DFT results

cubic Cu6MnTaSe8 (F-43m)
functional: DFT (r2SCAN)
largest spin magnetic moment in an atom-centered sphere: 2.92 Bohr magnetons

Cs3FeS3 (Cmce)
functional: r²SCAN+rVV10
largest spin magnetic moment in an atom-centered sphere: 3.49 Bohr magnetons
ΔE (lowest non-altermagnetic order minus lowest altermagnetic order): -149 meV per magnetic atom

TlAg2CrF8 (P2/m)
functional: r²SCAN+U
largest spin magnetic moment in an atom-centered sphere: 2.38 Bohr magnetons

orthorhombic HfCrB4 (Cmmm)
functional: DFT (r2SCAN)
largest spin magnetic moment in an atom-centered sphere: 1.20 Bohr magnetons

rhombohedral Cm2AsS (R-3m)
functional: DFT (r2SCAN)
largest spin magnetic moment in an atom-centered sphere: 6.76 Bohr magnetons

cubic BaPd4F12 (Im-3m)
functional: DFT (r2SCAN)
largest spin magnetic moment in an atom-centered sphere: 0.79 Bohr magnetons
splitting between spin-up and spin-down bands averaged over the top 1 eV of filled states: 0.019 eV
average spin splitting within 1 eV above the conduction band minimum: 0.021 eV
maximum spin polarisation of the current: 14 %
ΔE (lowest non-altermagnetic order minus lowest altermagnetic order): 16 meV per magnetic atom

Na2Ti2Sb2O (I4/mmm)
functional: DFT (r2SCAN)
largest spin magnetic moment in an atom-centered sphere: 0.53 Bohr magnetons
ΔE (lowest non-altermagnetic order minus lowest altermagnetic order): -34 meV per magnetic atom

orthorhombic V5Rh6Zn (Immm)
functional: DFT (r2SCAN)
largest spin magnetic moment in an atom-centered sphere: 0.90 Bohr magnetons

monoclinic Rb3Co2F9 (C2)
functional: r²SCAN+U
largest spin magnetic moment in an atom-centered sphere: 3.04 Bohr magnetons
splitting between spin-up and spin-down bands averaged over the top 1 eV of filled states: 0.026 eV
average spin splitting within 1 eV above the conduction band minimum: 0.019 eV
ΔE (lowest non-altermagnetic order minus lowest altermagnetic order): 0.1 meV per magnetic atom

hexagonal TiCr6P4 (P-6m2)
functional: DFT (r2SCAN)
largest spin magnetic moment in an atom-centered sphere: 2.43 Bohr magnetons

triclinic MgTi2Si4O12 (P1)
functional: r²SCAN+U
largest spin magnetic moment in an atom-centered sphere: 0.71 Bohr magnetons

monoclinic Ag2Ni(BO3)2 (C2/m)
functional: r²SCAN+U
largest spin magnetic moment in an atom-centered sphere: 1.78 Bohr magnetons

tetragonal NpMn2Ge2 (I4/mmm)
functional: DFT (r2SCAN)
largest spin magnetic moment in an atom-centered sphere: 3.83 Bohr magnetons

Cs2RuF6 (I4/mmm)
functional: DFT (r2SCAN)
largest spin magnetic moment in an atom-centered sphere: 1.16 Bohr magnetons

tetragonal MoNi4Pt5 (P4/mmm)
functional: DFT (r2SCAN)
largest spin magnetic moment in an atom-centered sphere: 0.98 Bohr magnetons

triclinic Na2NiZr(P2O7)2 (P1)
functional: r²SCAN+U
largest spin magnetic moment in an atom-centered sphere: 1.74 Bohr magnetons